Simulation summary

| crystal | symmetry | functional | computed band gap [eV] | experimental value |
|---|---|---|---|---|
| Cd3Mg5Ag2I18 | P321 | HSE06 | 2.88 | - |
| PHF4 | P212121 | HSE06 | 9.68 | - |
| 2H-tungsten(IV) sulfide | - | HSE06 | 1.60 | band gap = 1.3 eV (approximate) |
| AlAu2CoO4 | P2/m | HSE06 | 1.33 | - |
| WMoSi2P6 | P-3m1 | HSE06 | 0.86 | - |
| CaB4 | P4/mbm | r²SCAN | 0.00 | - |
| Al4Co2O9 | P-3c1 | evGW0 | 4.03 | - |
| ZnRu4Ta2Si | P4/mmm | HSE06 | 0.13 | - |
| PtSr4As2 | I-42d | HSE06 | 1.49 | - |
| LiSc(TeO3)2 | R3 | r²SCAN+D4 | 3.61 | - |
| Si7C9 | P3m1 | HSE06 | 2.71 | - |
| Se2S | C2 | HSE06 | 2.25 | - |
| Mn2Cu10S7 | Cc | r²SCAN | 1.19 | - |
| Ga2Ge2SeS | P3m1 | HSE06 | 0.87 | - |
| Ga2MgGeSb4 | I-4 | HSE06 | 0.29 | - |
| ZnNO2F3 | P6_3/m | HSE06+D3 | 4.91 | - |